Simulation summary

## perovskite BaZrO3:Al,Nb (1 Al_Zr + 1 Nb_Zr per 8 f.u.), lowest arrangement found, stress-free, space group Pm-3m, pseudocubic axes a ≤ b ≤ c, single domain at 0 K and fixed strain
r2SCAN+rVV10 with PBEsol's Born charges and ε∞ results
remark: this method missed its lab check
mean static permittivity: 66.5
static permittivity along a: 66.5
static permittivity along b: 66.5
static permittivity along c: 66.5